Task: estimate the AMSET without the carriers' screening of phonons (r2SCAN's bands fitted to HSE06's, with spin-orbit coupling) result for NaCu2VO4 in I-42m (temperature: 600, bands: hse06, carriers: holes, doping: 19).
Answer: AMSET thermopower at 600 K for 10¹⁹ cm⁻³ hole doping 587 μV K⁻¹, AMSET-calculated p-type power factor maximized over carrier concentration at 600 K 6.6 μW/(cm K²), (S²σ)_max for hole doping along the highest-PF axis (AMSET, T = 600 K) 6.7 μW/(cm K²), AMSET p-type PF_best/PF_worst at 600 K and the optimal doping for the best axis 1.0 and p-type zT_max at 600 K for an assumed κ_lat 0.34

Task: estimate the HSE06 hybrid DFT result for ZnPtO2 in C2/m.
Answer: cell volume per atom 11 A^3/atom

Task: estimate the r2SCAN meta-GGA result for Pa3Rh3Sb4 in R3m.
Answer: compression modulus 89 GPa

Q: What does r2SCAN meta-GGA give for Ag2Zn3ThTe2O12 in I41/acd?
A: The G is 42 GPa and the E-modulus is 114 GPa.

Task: estimate the BSE on r2SCAN result for Si5O9(C2O4) in C2 (element: C).
Answer: Bethe-Salpeter exciton binding energy E_b of the first C 1s absorption peak 7.4 eV and C K-edge linear dichroism 17.80 Mb

Q: What does strained cells' levels (r2SCAN, without spin-orbit coupling) give for BaMg2Bi2 in P-3m1 (temperature: 900, bands: hse06, carriers: holes, doping: 19)?
A: The deformation potential E_def of the valence band is 2.6 eV.

Q: What does r2SCAN meta-GGA give for Na2Mg2Al(PO4)3 in C2?
A: The E_form is -2.7 eV per atom.

Task: estimate the r2SCAN+rVV10 result for Cd3SiAs3 in P2/c.
Answer: mass density 5.61 g/cm³, decomposition energy ΔE_d (compound minus competing phases) 48 meV atom⁻¹, cohesive energy E_c 2.68 eV per atom and Fermi-level density of states 0.03 per eV per atom

Task: estimate the DFT (PBEsol) result for CaMgNi2H6 in Fm-3m.
Answer: mass density 3.98 g/cm³, decomposition energy ΔE_d (compound minus competing phases) 9 meV atom⁻¹ and Fermi-level density of states 0.15 per eV per atom

Q: What does r2SCAN+rVV10 give for RuI3 in Pmmn?
A: The E_form is -0.1 eV per atom.
When RuI3 (phase not stated) is measured, the formation enthalpy is -65.7 kJ/mol (298 K).

Task: estimate the an NMR calculation (GIPAW in r2SCAN-L, calibrated on measured shifts) result for BaPtF4 in I4/mcm (element: F).
Answer: average ¹⁹F chemical shift -346 ppm

Q: What does r2SCAN meta-GGA give for Mg8Ti3TaCO7N4 in P3m1?
A: The E_form is -2.4 eV per atom.